DFT results

When PbGeO2 (#129) is calculated with vdW-DF-cx, the electron effective mass is 0.33 m₀.